HSE06 hybrid DFT run on Mo3WOs2Te8 (space group P1) finished: mean bond length at the W site for 9-fold coordination = 2.730 Å